DFT results

## amorphous HfO2-SrO-ZrO2 (molar ratio 70:19:11)
r2SCAN+rVV10 results
remark: a learned potential made the glass
mass density: 7.828 g cm⁻³
Young's modulus (Y): 117 GPa
mean coordination of the cations: 6.33
average distance between bonded atoms: 2.208 Å
ΔEf: -3.67 eV/atom

## amorphous SiO2-P2O5-ZnO-La2O3 (molar ratio 61.6:12.2:22.1:4.1)
r2SCAN+rVV10 results
remark: a learned potential made the glass
mass density: 2.991 g cm⁻³
Young's modulus (Y): 60.2 GPa
mean coordination of the cations: 4.16
average distance between bonded atoms: 1.758 Å
ΔEf: -2.71 eV/atom

## amorphous HfO2-WO3-La2O3 (molar ratio 56.5:30.5:13)
r2SCAN+rVV10 results
remark: a learned potential made the glass
mass density: 7.736 g cm⁻³
Young's modulus (Y): 95.2 GPa
mean coordination of the cations: 6.37
average distance between bonded atoms: 2.166 Å
ΔEf: -3.28 eV/atom

## amorphous In2O3-SnO2-ZrO2-WO3 (molar ratio 35.1:33.8:17.6:13.5)
r2SCAN+rVV10 results
remark: a learned potential made the glass
mass density: 6.682 g cm⁻³
Young's modulus (Y): 106 GPa
mean coordination of the cations: 5.85
average distance between bonded atoms: 2.109 Å
ΔEf: -2.09 eV/atom

## amorphous In2O3-SnO2-SiO2 (molar ratio 22.7:40.5:36.8)
r2SCAN+rVV10 results
remark: a learned potential made the glass
mass density: 5.399 g cm⁻³
Young's modulus (Y): 95.8 GPa
mean coordination of the cations: 5.25
average distance between bonded atoms: 2.001 Å
ΔEf: -2.12 eV/atom

## amorphous Te47As45Si8
a learned potential results
mass density: 5.036 g cm⁻³
number density: 31.62 atoms/nm³
mean number of nearest neighbours per atom: 2.699

## amorphous In2O3-SnO2-SiO2 (molar ratio 34.2:37.6:28.2)
r2SCAN+rVV10 results
remark: a learned potential made the glass
mass density: 5.796 g cm⁻³
Young's modulus (Y): 99.9 GPa
mean coordination of the cations: 5.30
average distance between bonded atoms: 2.040 Å
ΔEf: -2.04 eV/atom

## amorphous HfO2-Ta2O5-Nb2O5-Y2O3 (molar ratio 54:21.9:18.2:5.8)
r2SCAN+rVV10 results
remark: a learned potential made the glass
mass density: 7.203 g cm⁻³
Young's modulus (Y): 96.7 GPa
mean coordination of the cations: 6.01
average distance between bonded atoms: 2.047 Å
ΔEf: -3.28 eV/atom

## amorphous Co57B22P21
r2SCAN results
remark: a learned potential made the glass
mass density: 7.216 g cm⁻³
mean number of nearest neighbours: 10.6
average distance between bonded atoms: 2.330 Å
ΔEf: -0.148 eV/atom

## amorphous Sn0.8In0.13Ga0.07O1.9
r2SCAN+rVV10 results
remark: a learned potential made the glass
mass density: 6.539 g cm⁻³
Young's modulus (Y): 119 GPa
mean coordination of the cations: 5.79
average distance between bonded atoms: 2.072 Å
ΔEf: -1.75 eV/atom

## amorphous ZnO-In2O3-Ga2O3-SnO2 (molar ratio 79.1:7.3:5.6:7.9)
r2SCAN+rVV10 results
remark: a learned potential made the glass
mass density: 5.759 g cm⁻³
Young's modulus (Y): 95.4 GPa
mean coordination of the cations: 4.43
average distance between bonded atoms: 2.006 Å
ΔEf: -1.65 eV/atom

## amorphous Te57Se33Sb10
r2SCAN+rVV10 results
remark: a learned potential made the glass
mass density: 5.477 g cm⁻³
Young's modulus (Y): 18.3 GPa
mean number of nearest neighbours: 2.30
average distance between bonded atoms: 2.718 Å
ΔEf: 0.0484 eV/atom

## amorphous Sn65In22Al13 oxide
r2SCAN+rVV10 results
remark: a learned potential made the glass
mass density: 6.315 g cm⁻³
Young's modulus (Y): 127 GPa
mean coordination of the cations: 5.73
average distance between bonded atoms: 2.062 Å
ΔEf: -1.92 eV/atom

## amorphous La68Ti25Al7 oxide
r2SCAN+rVV10 results
remark: a learned potential made the glass
mass density: 5.657 g cm⁻³
Young's modulus (Y): 90.0 GPa
mean coordination of the cations: 6.34
average distance between bonded atoms: 2.342 Å
ΔEf: -3.63 eV/atom

## amorphous Ta2O5-HfO2-ZrO2 (molar ratio 29.9:57.1:13)
r2SCAN+rVV10 results
remark: a learned potential made the glass
mass density: 8.328 g cm⁻³
Young's modulus (Y): 126 GPa
mean coordination of the cations: 6.19
average distance between bonded atoms: 2.051 Å
ΔEf: -3.38 eV/atom

## amorphous Hf61Ta17Zr17Pb5 oxide
r2SCAN+rVV10 results
remark: a learned potential made the glass
mass density: 8.449 g cm⁻³
Young's modulus (Y): 126 GPa
mean coordination of the cations: 6.30
average distance between bonded atoms: 2.110 Å
ΔEf: -3.50 eV/atom